{"compound": "Ti37S40", "space_group": "P-6m2", "method": "r2SCAN", "remark": "the magnetic order is undecided", "magnetic moment per atom [μ_B/atom]": 0.02}
{"compound": "austenite (iron)", "method": "r2SCAN", "magnetic moment per atom [μ_B/atom]": 2.82, "measured": "Fe (fcc, Fm-3m): saturation moment per atom 2.5 μB (film, metastable fcc, epitaxial, high-spin, lattice constant 3.65 A)"}
{"compound": "Na6Zn3(AsO4)4", "space_group": "I-43d, #220", "method": "r2SCAN", "magnetic moment per atom [μ_B/atom]": 0.00}
{"compound": "strontium tantalum oxide Sr4TaO6", "space_group": "R-3c, #167", "method": "r2SCAN", "magnetic moment per atom [μ_B/atom]": 0.00}